With r2SCAN, quasi-harmonic to first order, we obtain for Sc3Ni2Os4 (Cmcm) a mean linear thermal expansion at 300 K by r2SCAN of 7.2 10⁻⁶/K, a mean linear thermal expansion from 300 to 1000 K by r2SCAN of 7.6 10⁻⁶/K, a mean Grüneisen parameter at 300 K by r2SCAN of 1.74 and a thermal pressure coefficient at 300 K by r2SCAN of 4.44 MPa/K.
With r2SCAN, quasi-harmonic to first order, we obtain for Lu5Zr3Co16 (#215) a mean linear thermal expansion at 300 K by r2SCAN of 13.9 10⁻⁶/K, a mean linear thermal expansion from 300 to 1000 K by r2SCAN of 14.9 10⁻⁶/K, a mean Grüneisen parameter at 300 K by r2SCAN of 2.04 and a thermal pressure coefficient at 300 K by r2SCAN of 5.70 MPa/K.
With r2SCAN, quasi-harmonic to first order, we obtain for Ho5Al4 (P63/mcm) a mean linear thermal expansion at 300 K by r2SCAN of 12.9 10⁻⁶/K, a mean linear thermal expansion from 300 to 1000 K by r2SCAN of 13.4 10⁻⁶/K, a mean Grüneisen parameter at 300 K by r2SCAN of 1.39 and a thermal pressure coefficient at 300 K by r2SCAN of 2.28 MPa/K.
With r2SCAN, quasi-harmonic to first order, we obtain for BaLa2O2F4 (#139) a mean linear thermal expansion at 300 K by r2SCAN of 15.4 10⁻⁶/K, a mean linear thermal expansion from 300 to 1000 K by r2SCAN of 16.3 10⁻⁶/K, a mean Grüneisen parameter at 300 K by r2SCAN of 1.99 and a thermal pressure coefficient at 300 K by r2SCAN of 4.26 MPa/K.
Calculations on YCoB4 (#55) with r2SCAN, quasi-harmonic to first order yield a mean linear thermal expansion at 300 K by r2SCAN of 6.7 10⁻⁶/K, a mean linear thermal expansion from 300 to 1000 K by r2SCAN of 8.4 10⁻⁶/K, a mean Grüneisen parameter at 300 K by r2SCAN of 1.32 and a thermal pressure coefficient at 300 K by r2SCAN of 3.81 MPa/K.
Calculations on hexagonal niobium disilicide with r2SCAN, quasi-harmonic to first order yield a mean linear thermal expansion at 300 K by r2SCAN of 7.2 10⁻⁶/K, a mean linear thermal expansion from 300 to 1000 K by r2SCAN of 8.0 10⁻⁶/K, a mean Grüneisen parameter at 300 K by r2SCAN of 1.56 and a thermal pressure coefficient at 300 K by r2SCAN of 3.87 MPa/K. Experimentally, it has a linear thermal expansion coefficient of 11.7 10⁻⁶/K (hexagonal).
Calculations on Sc6Fe16Ga7 (Fm-3m) with r2SCAN, quasi-harmonic to first order yield a mean linear thermal expansion at 300 K by r2SCAN of 9.2 10⁻⁶/K, a mean linear thermal expansion from 300 to 1000 K by r2SCAN of 9.6 10⁻⁶/K, a mean Grüneisen parameter at 300 K by r2SCAN of 1.16 and a thermal pressure coefficient at 300 K by r2SCAN of 3.09 MPa/K.
Calculations on Sc2PS (#166) with r2SCAN, quasi-harmonic to first order yield a mean linear thermal expansion at 300 K by r2SCAN of 10.5 10⁻⁶/K, a mean linear thermal expansion from 300 to 1000 K by r2SCAN of 11.6 10⁻⁶/K, a mean Grüneisen parameter at 300 K by r2SCAN of 1.54 and a thermal pressure coefficient at 300 K by r2SCAN of 3.12 MPa/K.
With r2SCAN, quasi-harmonic to first order, we obtain for CaGa2N2 (#166) a mean linear thermal expansion at 300 K by r2SCAN of 8.3 10⁻⁶/K, a mean linear thermal expansion from 300 to 1000 K by r2SCAN of 9.7 10⁻⁶/K, a mean Grüneisen parameter at 300 K by r2SCAN of 1.30 and a thermal pressure coefficient at 300 K by r2SCAN of 3.25 MPa/K.
Calculations on CrNiSb2 (#164) with r2SCAN, quasi-harmonic to first order yield a mean linear thermal expansion at 300 K by r2SCAN of 12.8 10⁻⁶/K, a mean linear thermal expansion from 300 to 1000 K by r2SCAN of 13.2 10⁻⁶/K, a mean Grüneisen parameter at 300 K by r2SCAN of 1.62 and a thermal pressure coefficient at 300 K by r2SCAN of 3.36 MPa/K.
Calculations on Sc2IrO6 (P42/mnm) with r2SCAN, quasi-harmonic to first order yield a mean linear thermal expansion at 300 K by r2SCAN of 4.3 10⁻⁶/K, a mean linear thermal expansion from 300 to 1000 K by r2SCAN of 5.7 10⁻⁶/K, a mean Grüneisen parameter at 300 K by r2SCAN of 0.91 and a thermal pressure coefficient at 300 K by r2SCAN of 2.44 MPa/K.
Calculations on calcite-type ScBO3 (R-3c) with r2SCAN, quasi-harmonic to first order yield a mean linear thermal expansion at 300 K by r2SCAN of 5.0 10⁻⁶/K, a mean linear thermal expansion from 300 to 1000 K by r2SCAN of 6.3 10⁻⁶/K, a mean Grüneisen parameter at 300 K by r2SCAN of 0.95 and a thermal pressure coefficient at 300 K by r2SCAN of 2.47 MPa/K. When it is measured, the linear thermal expansion coefficient is 9.72 10⁻⁶/K (calcite type, along c, 298 K).